According to rev-vdW-DF2, the elementary step *N2H4 → 2 *NH2 on Mo(110) in the presence of 3.6 preadsorbed PF3 species per nm² (periodic surface cell of 1.12 square nanometres) (remark: this method missed its lab check on clean surfaces' barriers) has a transition-state energy relative to the adsorbed reactant of 0.42 eV, a reverse reaction barrier with respect to separately adsorbed products of 2.72 eV and a coverage-induced shift of the transition-state energy from its clean-surface value, both relative to the gas phase of -0.52 eV.
At the r2SCAN+rVV10//rev-vdW-DF2 level, the elementary step HCOOH* → HCO* + OH* over Ru(0001) in the presence of 2.0 preadsorbed CH2CHCHCH2 species per nm² (periodic surface cell of 1.02 square nanometres) (remark: the same calculation in rev-vdW-DF2 missed its lab check on clean surfaces' barriers) shows a transition-state energy relative to the adsorbed reactant of 0.29 eV and a coverage-induced shift of the transition-state energy from its clean-surface value, both relative to the gas phase of 0.10 eV.
According to HISS, an O dangling bond (backed by one Si) with added H near the interface of SiO2 on Si(001) under 1.5% biaxial compression (5.4 Å into the amorphous SiO2 from interface 1) (remark: one site in one model; a nearby site is lower; a lower state of another sort isn't counted; a lower structure may be missing; the same calculation in HSE06 missed its lab check) has an energy required to remove H as a free atom with EF at the center of the Si bandgap of 4.93 eV and an E_bind (isolated H atom reference, EF = E_CBM(Si), > 0 if bound) of 4.32 eV.
According to ωB97M-V/SMD//B3LYP-D4 with no outer waters, the water-solvated [Ce(C2O4)2(H2O)5] complex (capped square antiprismatic, singlet, ligand bound by 4 carboxyl O; ligand, in any protonation state: oxalate) has a lowest Wiberg bond index (WBI) among the Ce–carboxyl O bonds of 0.60, a maximum Ce–O(carboxyl) Wiberg bond index (WBI) of 0.65, a min. Ce–O(aqua) Wiberg bond order (WBO) of 0.32 and a maximum Ce–OH₂ Wiberg bond index of 0.35.
According to HISS + one-dimensional multiphonon theory with HSE06 coupling, Ge on Hf's site in HfSiO4 (space group I41/amd) (net spin 0 μB at charge 0 and 1 μB at charge -1) (remark: one charge is never the lowest (negative U); from an extrapolated curve; such values missed their lab check badly, and real capture can be far faster) has a direct non-radiative multiphonon capture cross-section for electrons at room temperature, defect initially in charge state 0 of 4.5e-18 cm².
According to HSE06+D3(BJ), S_O near the a-HfO2/monolayer MoS2 interface (z = 1.2 Å into a-HfO2 (z = 0 at interface 1), bonding neighbors: 3 Hf) (remark: one site in one model; includes a wider rearrangement of the stack; this method missed its lab check) has an effective correlation energy U (negative for negative-U behavior), charge state +1 of -0.90 eV.
At the r2SCAN+rVV10 level, a Cl atom (bonded to 3 Co of the surface) of the adsorbed product of the step TaCl5 → TaCl4* + Cl* on clean Co(0001) surface (coverage = 1.19/nm2) (remark: the product may have lower forms) shows a shortest adsorbate–surface Cl–Co distance of 2.34 Å, a longest Cl–Co(surf) bond length of 2.38 Å and a Δz above the uppermost heavy atom of the adsorbate-free surface of 1.9 Å.
At the ωB97M-V/SMD//B3LYP-D4 level, the reaction H2O2 + Cd(OH)(SeH)(H2O)2 → H2O + Cd(OH)(OSeH)(H2O)2 in aqueous solution (undissociated species, c = 1 mol/L, pure H2O as implicit solvent only) (remark: checked against only a few measurements) shows a reaction Gibbs energy ΔrG at 25 °C of -124.0 kJ mol⁻¹ and an Eel(products) − Eel(reactants) of -141.0 kJ mol⁻¹.